With r2SCAN+rVV10 with HSE06 band edges, we obtain for the LiCoO2(10-14) [R-3m]/BaTiO3(100) [P4mm] interface a hole barrier from the film into the substrate of 0.761 eV and an electron barrier from the substrate into the film of 1.73 eV.
With r2SCAN+rVV10 with HSE06 band edges, we obtain for the CdS(10-10) [P63mc]/BaTiO3(100) [P4mm] interface a hole barrier from the film into the substrate of 1.55 eV and an electron barrier from the substrate into the film of 0.453 eV.
With r2SCAN+rVV10 with HSE06 band edges, we obtain for the SiO2(10-10) [P3221]/MgB9N(0001) [R-3m] interface a hole barrier from the film into the substrate of -3.68 eV and an electron barrier from the substrate into the film of 1.83 eV.
Calculations on the AgScO2(01-12) [R-3m]/Ge(100) [Fd-3m] interface with r2SCAN+rVV10 with HSE06 band edges yield a hole barrier from the film into the substrate of -2.36 eV and an electron barrier from the substrate into the film of 0.494 eV.
With r2SCAN+rVV10 with HSE06 band edges, we obtain for the KBr(100) [Fm-3m]/Si3Ge(112) [P-4m2] [diamond structure (110)] interface a hole barrier from the film into the substrate of -1.75 eV and an electron barrier from the substrate into the film of 2.94 eV.
Calculations on the NiO(100) [Fm-3m]/PbBrF(001) [P4/nmm] interface with r2SCAN+rVV10 with HSE06 band edges yield a hole barrier from the film into the substrate of 1.92 eV and an electron barrier from the substrate into the film of 3.29 eV.
Calculations on the GaSb(100) [F-43m]/SrTiO3(100) [Pm-3m] interface with r2SCAN+rVV10 with HSE06 band edges yield a hole barrier from the film into the substrate of 3.46 eV and an electron barrier from the substrate into the film of 0.740 eV.
Calculations on I-42d AgInSe2(110) on P-4m2 InGaAs2(100) [zincblende (110)] with r2SCAN+rVV10 with HSE06 band edges yield a hole barrier from the film into the substrate of -0.593 eV and an electron barrier from the substrate into the film of -0.269 eV.
With r2SCAN+rVV10 with HSE06 band edges, we obtain for the BaZrO3(100) [Pm-3m]/Si(110) [Fd-3m] interface, fit 2 a hole barrier from the film into the substrate of -2.41 eV and an electron barrier from the substrate into the film of 1.16 eV.
Calculations on I4/m XeIF7(001) on Fm-3m CaO(100) with r2SCAN+rVV10 with HSE06 band edges yield a hole barrier from the film into the substrate of -3.12 eV and an electron barrier from the substrate into the film of -3.74 eV.
With r2SCAN+rVV10 with HSE06 band edges, we obtain for the InF3(10-14) [R-3c]/MgWO4(110) [P2/c] interface a hole barrier from the film into the substrate of -1.71 eV and an electron barrier from the substrate into the film of -0.0892 eV.
With r2SCAN+rVV10 with HSE06 band edges, we obtain for the AlAs(110) [F-43m]/MoS2(0001) [R3m] interface a hole barrier from the film into the substrate of -0.0507 eV and an electron barrier from the substrate into the film of 0.518 eV.
With r2SCAN+rVV10 with HSE06 band edges, we obtain for the AlInP2(112) [P-4m2] [zincblende (110)]/ZrSe2(0001) [P-3m1] interface a hole barrier from the film into the substrate of 0.0215 eV and an electron barrier from the substrate into the film of 1.36 eV.
With r2SCAN+rVV10 with HSE06 band edges, we obtain for the RuSi(110) [P213]/SrAl4O7(001) [C2/c] interface a hole barrier from the film into the substrate of 3.50 eV and an electron barrier from the substrate into the film of -1.40 eV.
With r2SCAN+rVV10 with HSE06 band edges, we obtain for the Ho2O2Se(01-11) [P-3m1]/BaSe3(001) [P-421m] interface (remark: 4f levels left out) a hole barrier from the film into the substrate of 0.802 eV and an electron barrier from the substrate into the film of 1.91 eV.
With r2SCAN+rVV10 with HSE06 band edges, we obtain for Amm2 KNbO3(010) on P21/m In6S7(100) a hole barrier from the film into the substrate of -2.80 eV and an electron barrier from the substrate into the film of -0.211 eV.